{"compound": "Tl3Er2SbS6", "space_group": "No. 12", "method": "r²SCAN+rVV10 shifted to the HSE06 gap", "index of refraction at 589 nm for light polarized 30° from the c-axis": 3.54, "index of refraction for b-polarized light (589 nm)": 3.58, "589 nm refractive index along an indicatrix axis inclined at 13° to a": 3.64}
{"compound": "Na3Ce2MgS6", "space_group": "C2/m", "method": "HSE06 hybrid DFT", "size of the largest magnetic moment inside any cerium atomic sphere [Bohr magnetons]": 0.63}
{"compound": "Dy3TaO7", "space_group": "C2221", "method": "r2SCAN meta-GGA", "number of electrons in occupied 5d states per Dy atom": 1.2, "occupied Dy 5d band centre relative to the VBM [eV]": -2.55, "number of electrons in occupied 5d states per Ta atom": 2.3, "occupied Ta 5d band centre relative to the VBM [eV]": -4.08, "number of electrons in occupied 2p states per O atom": 4.9, "occupied O 2p band centre relative to the VBM [eV]": -2.16}
{"compound": "Sr4Zn3", "space_group": "R-3m", "method": "r2SCAN meta-GGA", "ratio of absorption cross-section to particle volume for a small sphere suspended in water at wavelengths of 400 to 700 nm [μm²/μm³]": 45, "ratio of absorption cross-section to particle volume for a small sphere suspended in water at wavelengths of 700 to 1350 nm [μm²/μm³]": 6.7}